1. Sr₃Ca₃SnSi₂ [P6̄2c, no. 190]: GAM alloy formation enthalpy from the P6̄2m parent compounds SrCaSn and SrCaSi 13.08 meV per atom